* clean anatase TiO2(101) surface, ordered monolayer of the amine C12H27N (R-NH2 → RNH2*, R = dodecyl), 3.45 molecules per nm², 2 per cell: r2SCAN+rVV10 on rev-vdW-DF2 geometries (remark: not checked against measurements) grafting energy per molecule from the vapour onto the ungrafted surface (favourable when negative) -2.18 eV
* Mg and Hf co-doped wurtzite GaN (8.33% and 8.33% of cation sites, respectively), (0001) film at +2% biaxial strain, one quasi-random Ga40Mg4Hf4N48 cell: PBEsol (remark: not checked against measurements) electromechanical coupling coefficient k_t² 7.1 %